With PBEsol, we obtain for substitutional Al on the Pt site (AlPt) (next to 11 Cu and 1 Pt) in Pt3Cu8 (C2/m) (site fraction 1/9) an electronic DOS in a window of about ±0.4 eV centered on the Fermi energy of 0.358 states/eV per atom.